Calculated properties

According to DFT (r2SCAN), FeGaCrO4 (P4122) has a calculated E_gap of 0.54 eV.

According to hybrid DFT (HSE06), KTh2O2 (I4/mmm) has a calculated E_gap of 0.00 eV.

At the hybrid DFT (HSE06) level, YBiAl2O6 (Pmn21) shows a calculated E_gap of 4.15 eV.

According to DFT (PBEsol), NiAs-type PtSn (P63/mmc) has a calculated E_gap of 0.00 eV. Measurements on it find a band gap of 0 eV (B8_1, a metal, no gap).

According to DFT (r2SCAN), B1 CeN has a calculated E_gap of 0.00 eV. Measurements on CeN (Fm-3m) find a band gap of 0 eV (a metal, no gap).

At the hybrid DFT (HSE06) level, Sr3PtHfTiO9 (P21/c) shows a calculated E_gap of 3.67 eV.

According to hybrid DFT (HSE06), Pr3ErO6 (R-3) (remark: 4f levels left out) has a calculated E_gap of 5.44 eV.

According to hybrid DFT (HSE06), Na5Y4Si4O17 (I-4) has a calculated E_gap of 2.77 eV.

At the DFT (r2SCAN) level, ZrTa2N (P4/nmm) shows a calculated E_gap of 0.00 eV.

According to hybrid DFT (HSE06), HfPd2 (P6222) has a calculated E_gap of 0.00 eV.

At the hybrid DFT (HSE06) level, Al8SnO14 (C2/m) shows a calculated E_gap of 4.62 eV.

At the hybrid DFT (HSE06) level, La4Ga2AsN5 (C2/c) shows a calculated E_gap of 1.49 eV.

At the hybrid DFT (HSE06) level, Tl9GaTi3O12 (Pm) shows a calculated E_gap of 2.39 eV.

According to hybrid DFT (HSE06), Nd2Ti3O9 (P-3c1) (remark: 4f levels left out) has a calculated E_gap of 3.81 eV.

According to DFT (PBEsol), Ti14W4B4C17 (R-3m) has a calculated E_gap of 0.00 eV.

According to DFT (r2SCAN), YAl2N3 (Cmc21) has a calculated E_gap of 2.64 eV.

At the DFT (r2SCAN) level, UReB4 (Pmmm) shows a calculated E_gap of 0.00 eV.

At the r2SCANh level, ZnPa2O6 (P-31m) shows a calculated E_gap of 4.17 eV.

At the hybrid DFT (HSE06) level, RbMg6(BF4)F12 (P21/m) shows a calculated E_gap of 9.05 eV.

According to hybrid DFT (HSE06), Cs2ZnTe2 (P-4m2) has a calculated E_gap of 1.21 eV.

According to hybrid DFT (HSE06), Ca2GaAlO5 (Ima2) has a calculated E_gap of 4.56 eV.

According to DFT (r2SCAN), Mg14Rh6IrCu21 (P1) has a calculated E_gap of 0.00 eV.

According to HSEsol, AgMg26Se26At (R3m) has a calculated E_gap of 2.83 eV.

At the hybrid DFT (HSE06) level, ZnAlPSe (Pmn21) shows a calculated E_gap of 2.84 eV.

According to HSEsol, ordered BaAgSb0.9375P0.0625 (Amm2) (treated as non-magnetic) has a calculated E_gap of 0.45 eV.

According to DFT (r2SCAN), YPtAs (P63/mmc) has a calculated E_gap of 0.00 eV.

According to hybrid DFT (HSE06), Sc2GeO5 (Pnnm) has a calculated E_gap of 6.06 eV.

According to hybrid DFT (HSE06), GdSiSe3 (P21/c) has a calculated E_gap of 2.65 eV.

At the hybrid DFT (HSE06) level, AgGa15O16F16 (P2) shows a calculated E_gap of 2.46 eV.

According to G0W0 with spin-orbit coupling, SiTeS (P21/c) has a calculated E_gap of 3.26 eV.

At the hybrid DFT (HSE06) level, ClO3F (R3m) shows a calculated E_gap of 6.76 eV.

According to r2SCAN+rVV10, ordered Mg0.5Zn0.5GaAlTeSe3 (P-3m1) has a calculated E_gap of 1.16 eV.